First-principles data

When the (110) surface plane of GaMgNi2 (P4/mmm) (4.1 Å thick film) is calculated with PBEsol+DMFT, the theoretical band gap is 0.0 eV.